- Ca2PI (R-3m, rhombohedral), at a temperature of 600 K: r2SCAN+rVV10 a-axis lattice thermal conductivity of a single 100 nm grain 1.5 W/m·K, intragrain lattice thermal conductivity along b for a grain size of 100 nm 1.5 W/m·K, phonon thermal conductivity in the c direction inside one 100 nm grain 0.68 W/m·K
- HfO2 (Pca21), Hf 4f core level, reference: hafnium, in space group 194: DFT (r2SCAN) BE relative to the VBM 14.37 eV, core-electron binding energy shift (ΔCEBE) 0.17 eV, initial-state term of the binding energy shift ΔEB -1.75 eV, core-level shift due to final-state effects 1.92 eV